Computed values

compound; method; remark; ΔEr (each adsorbed species calculated separately) [eV]
elementary step CHCHCHCH* → CHCHCCH* + H* on Si-terminated MoSi2(10-11) (hexagonal phase); RPBE//rev-vdW-DF2; not checked against measurements; -0.29
the reaction CH2C(C)CH2O* + O* → CH2C(C)CHO* + OH* on Ru(10-15); optB88-vdW//rev-vdW-DF2; not checked against measurements; 0.15